## amorphous SiO2 with 4.1 OH per nm², surface O atom (bonded to Si, and to Al of the adsorbate; 2.2 Å below the adsorbate-free surface's top heavy atom) beside reacted AlMe3 (split into C2H6Al (on O) and CH3 (on Si)), coverage 0.69 per nm²
r²SCAN ΔSCF on r²SCAN+rVV10 geometries results
remark: its lab check passed, but had no case like this; one small patch, and a learned potential made the glass; the surface is metastable, as it has a lower form; other products may be lower
O 1s XPS peak position on a binding-energy scale zeroed at the adsorbate-free surface's vacuum level and calibrated with one measured line: 536.61 eV
O 1s binding energy shift relative to the substrate peak: -1.60 eV
initial-state contribution to the substrate-referenced oxygen 1s binding-energy shift: -1.42 eV
O 1s final-state shift vs. the substrate line: -0.18 eV

## am-HfO$_2$ with a surface OH concentration of 6.7 per nm², O atom (bonded to 2 H, and to Hf of the surface; donating an H bond to O) of intact adsorbed H2O, coverage 0.84 per nm²
r²SCAN ΔSCF on r²SCAN+rVV10 geometries results
remark: its lab check passed, but had no case like this; one small patch, and a learned potential made the glass
O 1s XPS peak position on a binding-energy scale zeroed at the adsorbate-free surface's vacuum level and calibrated with one measured line: 537.86 eV
O 1s binding energy shift relative to the substrate peak: 3.52 eV
initial-state contribution to the substrate-referenced oxygen 1s binding-energy shift: 1.62 eV
O 1s final-state shift vs. the substrate line: 1.90 eV

## a-Al$_2$O$_3$ with F coverage of 7.2 nm⁻², surface O atom (bonded to 2 Al, and to B of the adsorbate; 2.0 Å below the adsorbate-free surface's top heavy atom) beside intact adsorbed BF3, coverage 0.90 per nm²
PBEsol ΔSCF on r²SCAN+rVV10 geometries results
remark: its lab check passed, but had no case like this; one small patch, and a learned potential made the glass; the surface is metastable, as it has a lower form; a bond of the surface opens
O 1s XPS peak position on a binding-energy scale zeroed at the adsorbate-free surface's vacuum level and calibrated with one measured line: 538.48 eV
O 1s binding energy shift relative to the substrate peak: 0.74 eV

## am-InGaZnO$_4$ with a surface OH concentration of 6.9 per nm², surface O atom (bonded to H and Ga, and to In of the adsorbate; donating an H bond to O; 1.9 Å below the adsorbate-free surface's top heavy atom; one of 2 alike) beside intact adsorbed InCl3, coverage 0.86 per nm²
r²SCAN ΔSCF on r²SCAN+rVV10 geometries results
remark: its lab check passed, but had no case like this; one small patch, and a learned potential made the glass; the surface is metastable, as it has a lower form; partly dissociated, with a bond stretched by over 18%; a bond of the surface opens
O 1s XPS peak position on a binding-energy scale zeroed at the adsorbate-free surface's vacuum level and calibrated with one measured line: 535.76 eV
O 1s binding energy shift relative to the substrate peak: 1.21 eV
initial-state contribution to the substrate-referenced oxygen 1s binding-energy shift: 0.46 eV
O 1s final-state shift vs. the substrate line: 0.75 eV

## Ru(0001) surface with a 1/4 ML p(2×2) oxygen adlayer in hcp hollow sites, surface O atom (bonded to 3 Ru, and to B of the adsorbate; 0.1 Å above the adsorbate-free surface's top heavy atom) beside intact adsorbed BF3, coverage 0.99 per nm²
PBEsol ΔSCF on r²SCAN+rVV10 geometries results
remark: its lab check passed, but had no case like this
Fermi-referenced O 1s XPS binding energy calibrated to a single measured peak: 531.03 eV